First-principles data

Compound & Space group & Functional & Remark & E$_{mix}$ (ref. PbSe and GeSe, both P63/mmc) [meV atom⁻¹] \\
\hline
Ge1 Pb5 Se6 & P$\bar{6}$2m, No. 189 & DFT (PBEsol) & doubtful: the cell and its end members may not have kept one structure & 14.12 \\